Computed values

* SbNiO3 (R-3c, #167): DFT-PBEsol calculated band gap 0.00 eV
* Ta2Nb4AsP5 (Cm), +2% uniaxial strain along [010]: HSEsol calculated band gap 0.00 eV
* CdZnTe2 (Pmn2_1, #31), under biaxial strain of -1% in the (001) plane: DFT-PBE calculated band gap 0.73 eV
* InSbTe3 (Cm, #8), under 0.5 GPa: DFT-PBE calculated band gap 0.50 eV
* Hf4Sn2SiGeO16 (P-4m2, #115), [100] axis strained uniaxially by -1%: DFT-PBEsol (remark: doubtful: the cells may differ in a second way, such as a distortion that only some of them made, so their differences needn't come from the stated change) calculated band gap 2.87 eV
* Ge2ZrHfO6 (P4/mmm): DFT-PBE calculated band gap 1.42 eV
* SrRuSe3 (Pm-3m, #221): DFT (LDA) calculated band gap 0.00 eV
* HgBeS2 (P-6m2, #187): rVV10 calculated band gap 0.00 eV